First-principles data

[PET-OMAD-S (machine-learned potential)] Al2AsSb in No. 8: total energy with respect to the Cm configuration with 61% unlike-atom pairs = 12.52 meV atom⁻¹